Computed values

Crystal  Symmetry  Case  Theory  Result
cubic Sr₂CoTaO₆  Fm-3m, no. 225  Mn(Co) defect, sublattice concentration 1/4  hybrid DFT (HSE06)  net spin moment of the cell 4 μB; largest spin moment on one atom 3.229 μB
ceria (CeO₂)  Fm-3m, no. 225  C(O) defect, doped with 3.85% carbon  DFT (PBEsol)  net spin moment of the cell 2 μB